With r2SCAN+SOC, we obtain for the (10-10) hexagonal LaIr surface (P6_3/mmc) (7.7 Å thick) an average DOS within approximately ±0.2 eV of the Fermi level of 0.578 states/eV per atom.